| crystal | symmetry | theory | elastic Debye temperature θD [K] |
|---|---|---|---|
| Pt7Cu4 | P-1 | GGA-PBEsol | 285.5 |